* cubic yttria, substitutional N impurity at the O site next to a substitutional F impurity at the O site, charge -1, spin 1/2, about C1 symmetry, nucleus: O with 4 Y at 2.21 to 2.29 Å, 2.25 Å from the atom with the most spin: DD-PBE0 on HSE06 geometries (remark: this charge is never the stable one; the sign means little, as η is near 1) quadrupole coupling eQVzz/h of ¹⁷O 0.87 MHz
* CH2CCHCCH* → CH2CCH* + CHC* on Al-terminated NiAl(100): harmonic transition-state theory on r2SCAN+rVV10//rev-vdW-DF2 (remark: the same calculation in rev-vdW-DF2 missed its lab check on barriers) log10 of the forward rate constant in s⁻¹ (200 °C) -0.8, log10 of the forward rate constant in s⁻¹ (300 °C) 1.7, log10 of the forward rate constant in s⁻¹ (400 °C) 3.4, log10 of the backward rate constant in s⁻¹ (300 °C, per site at unit coverages) -1.2, log10 of the reaction probability per collision from the gas (300 °C) 0.0
* Si diffusion along the Σ7 (21-30)[0001] symmetric tilt grain boundary in hcp Ru: RPBE (remark: the same calculation in r2SCAN missed its lab check) energy of the substitutional Si above the most stable state of Si there 0.00 eV, energy of the pair of substitutional Si and a vacancy on Ru sites above the most stable state of Si there 0.67 eV, energy of the Si interstitial or interstitialcy above the most stable state of Si there 0.85 eV
* amorphous In-Ga-O with In:Ga = 1:1, O atom (bonded to 1 In and 2 Ga; 2.72 Å from the defect) at an O vacancy with one H 2.5 Å away (charge -1; as H on metal; the missing O was bonded to 3 In; the metals nearest to the vacant site are In at 1.6 Å, In at 1.9 Å, In at 2.2 Å, Ga at 3.2 Å and In at 3.5 Å): LAK on r2SCAN geometries (remark: such values missed their lab check; a learned potential made the glass; metals trap two of the electrons, and in HSE06 such forms are almost never as stable as charge +1) quadrupole coupling C_Q of ¹⁷O 6.11 MHz
* Hf0.5Zr0.5O2:Sr,Ta (3.12 and 6.25 cat%, respectively) in the monoclinic P21/c phase, cell and ions relaxed to zero stress, single Zr15Hf14Ta2SrO64 SQS cell: DFT (LDA) (remark: not checked against measurements) mean optical permittivity 5.19
* reactant complex of the gas-phase addition Nb((CH3)3CN)(N(CH3)2)3 + N2H4 → Nb((CH3)3CNH)(N(CH3)2)3(NH2NH), spin singlet: ωB97X-D3(BJ) H-N distance (bond that the reaction breaks) 1.01 Å, H-N Mayer bond order (bond that the reaction breaks) 0.94, Nb-N distance (bond that the reaction forms) 2.46 Å, Nb-N Mayer bond order (bond that the reaction forms) 0.35, H-N distance (bond that the reaction forms) 2.86 Å, H-N Mayer bond order (bond that the reaction forms) 0.00
* interstitial H near the interface of amorphous Al2O3 on amorphous SiO2, 3.0 Å into the amorphous Al2O3 from interface 1, bonded to 1 O at charge +1, bonded to 2 Al at charge -1: TASK (remark: one site in one model; a metastable level in HSE06; includes a wider rearrangement of the stack; the H stays a proton, with its electrons on the stack's own atoms; the same calculation in HSE06 missed its lab check) transition level above valence band of amorphous Al2O3 (0/-1) 2.12 eV
* the gas-phase ligand exchange IrCl(CO)3 + SiH2I2 → IrI(CO)3 + SiH2ClI: PW6B95-D3(BJ)//ωB97X-D3(BJ) (remark: not checked against measurements) reaction enthalpy at 298 K -48.4 kJ/mol
* Pt(111)-supported In6 cluster, most stable 3D or vertical isomer: r2SCAN+rVV10 (remark: the program warned about an electronic state) shortest In-In distance within the cluster 3.08 Å, shortest distance to a surface Pt atom 2.61 Å, net Bader charge on the cluster 2.74 e, net Hirshfeld spin moment on the cluster 0.0 μB, adhesion energy against the free cluster frozen in this shape (positive if bound) 14.91 eV
* gas-phase dissociative electron attachment e⁻ + SnMe(OMe)2 → SnMe(OMe)⁻ + OCH3: CCSD(T)//ωB97X-D3(BJ) (remark: not checked against measurements) thermochemical threshold energy at 0 K 1.18 eV
* reaction ScCp2Cl* → Sc(cyclo[CCHCHCHCH])CpCl* + H* on Al/Sc-terminated Al3Sc(111): harmonic transition-state theory on RPBE//rev-vdW-DF2 (remark: an adsorbate's ring lies on the surface, and has nearly left its metal) log10 of the backward rate constant in s⁻¹ (300 °C, per site at unit coverages) 1.6
* gaseous CrO2(OH)2, name: dihydroxodioxochromium: binary-encounter-Bethe (BEB) theory on G0W0 levels//ωB97X-D3(BJ) (remark: not checked against measurements) peak total electron-impact ionization cross section 10.3 Å², electron energy at the peak of the ionization cross section 100 eV
* reactant complex of the gas-phase oxidative addition Rh(C2H4)(acac) + H2S → RhH(C2H4)(acac)(SH), singlet; acac: acetylacetonate: r2SCAN-D4//ωB97X-D3(BJ) (remark: not checked against measurements) enthalpy at 298 K relative to the separated reactants -141.1 kJ/mol
* α-SnO [P4/nmm], interstitial Ti: DD-RSH-CAM (remark: an unsure finite-size correction; a lower state may be missing; this method missed its lab check on levels) zero phonon line (hole capture at charge +1) 0.39 eV
* reaction 5 Ti(N(CH3)2)4(g) + 4 SiCl4(g) → Ti5Si4(s) + 20 CH3NCH2(g) + 2 H2(g) + 16 HCl(g): rev-vdW-DF2 (remark: this method missed its lab check, putting depositions too far uphill) electronic reaction energy 37.71 eV, reaction free energy with each gas at 1 bar (200 °C) 14.31 eV, reaction free energy with each gas at 1 bar (300 °C) 10.13 eV, reaction free energy with each gas at 1 bar (400 °C) 5.93 eV
* rhodium metal [Fm-3m], I randomly substituted for Rh, 5.8 defects per 100 lattice sites: r2SCAN on PBEsol geometries density of states at the Fermi level 1.2 states/(eV atom)
* silicon, Na interstitial next to substitutional Zn, spin-polarized, total moment 1 μB at charge state 0 and 0 μB at charge state -1: DFT-HSE06 transition level above valence band (0/-1) 0.30 eV, transition level below conduction band (0/-1) 0.84 eV
* 1H-MoTe2 monolayer, free-standing, with one top-side Te point vacancy and one Re atom: rev-vdW-DF2 on r2SCAN+rVV10 geometries (remark: not checked against measurements; the top is a crossing of two electronic states; from below, a trap on the path costs more to leave; assumes that the spin changes freely) barrier to pass through the sheet from where it lands (from above) 4.84 eV
* gaseous BBr3(NHMe2), name: tribromo(dimethylamine)boron: ωB97X-D3(BJ) shortest B-Br distance (center to ligand) 1.986 Å, longest B-Br distance (center to ligand) 1.997 Å, B-N distance 1.620 Å, smallest Br-B-Br angle 109 degrees, largest Br-B-Br angle 112 degrees, smallest Br-B-N angle 107 degrees
* non-crystalline In–Ga–Zn oxide with [In]:[Ga]:[Zn] = 3:1:2, Zn atom (bonded to 4 O; 3.19 Å from the defect) at an O vacancy (charge +2; the missing O was bonded to 2 In, 1 Ga and 1 Zn; nearest metals In at 2.0 Å, Ga at 2.1 Å, In at 2.6 Å, Zn at 2.8 Å and Zn at 3.2 Å): HSE06 on r2SCAN geometries (remark: such values missed their lab check; a learned potential made the glass; includes a lasting rearrangement of the glass) quadrupole coupling C_Q of ⁶⁷Zn -12.0 MHz
* OH-covered monoclinic HfO2(-111) (2.3 terminal OH nm⁻², 2.3 bridging OH nm⁻²), band of the antisymmetric Mo-Cl stretch of Cl bonded to Hf and Mo (one mode per cell) at the reacting site after the step O-H* + MoOCl4 → O-MoOCl3* + HCl, cell covering 1.3 square nanometres: r2SCAN+rVV10 (remark: other bonds also changed, which the equation doesn't show; the product may have lower forms) mean length of the stretching bonds 2.359 Å, Cartesian force constant between the bond's two atoms (along the bond) 8.5 eV/Å²
* Si adatom on bare TiC(100): rev-vdW-DF2 (remark: the same calculation in r2SCAN+rVV10 missed its lab check on barriers) hopping diffusion barrier in the easiest direction 0.245 eV
* amorphous In-Zn-O with In:Zn = 2:1, O atom (of a hydroxyl; neighbours In at 2.07 Å (which has 5 O), In at 2.15 Å (6 O); H at 0.989 Å; 0.99 Å from the defect) at interstitial H (charge +1; as a hydroxyl; nearest metals Zn at 2.4 Å, In at 2.6 Å, In at 2.7 Å, In at 2.7 Å and Zn at 3.0 Å): r2SCAN with half a core hole (remark: such values missed their lab check; a learned potential made the glass; includes a lasting rearrangement of the glass) shift of the onset of the O K-edge absorption (relative to the same atom without the defect) 2.19 eV, shift of the centroid of the O K-edge absorption (relative to the same atom without the defect) 1.46 eV
* Ni2Al3 [P-3m1], substitutional Be impurity at the Al site, most stable of the symmetry-inequivalent sites: PBEsol on r2SCAN geometries (remark: not checked against measurements) solution energy (against bulk Be and bulk Al) 0.93 eV